Computed values

crystal  symmetry  theory  remark  relative energy vs. the R3m polymorph [meV atom⁻¹]
post-aragonite SrCO3  Pmmn  revTPSS  doubtful: it includes the strain energy of another functional's geometry  56.28
ZnHOF  Pmn2₁, orthorhombic  RPA@r2SCAN  -  -7.27
aluminium monoselenide (AlSe)  C2/m, monoclinic  PET-OMAD-S (machine-learned potential)  doubtful: it includes the strain energy of another functional's geometry  40.22
AlTe  R-3m  LDA  -  3.35
zinc-blende germanium carbide  F4̄3m, cubic  PBEsol+SOC  doubtful: it includes the strain energy of another functional's geometry  -0.06
rock-salt indium(II) selenide  -  r2SCAN+D4  doubtful  109.0
Mo₂GaC  P6̄m2, hexagonal  HSE03  doubtful: it includes the strain energy of another functional's geometry  77.11
nickel sulphide (NiS)  F4̄3m, cubic  PET-OMAD-S (machine-learned potential)  -  42.27